formula	method	remark	through-plane migration barrier across the sheet from the landing site [eV]
lone aluminum atom on a free-standing one-layer 1H-WS2 membrane with a small pore of two neighbouring missing S columns	rev-vdW-DF2 on r²SCAN+rVV10 geometries	not checked against measurements; leaving the opening costs more	1.37